First-principles data

r2SCAN gives the bcc Mo Σ19 (116)[1-10] symmetric tilt grain boundary containing Y (0.61 nm² per solute atom) (remark: this method missed its lab check) a solute binding energy at the most stable site relative to a substitutional site in bulk Mo, negative if bound of -2.74 eV.